First-principles data

CrW4Nb5 (space group P4/mmm)
functional: DFT-r2SCAN
bulk modulus: 235 GPa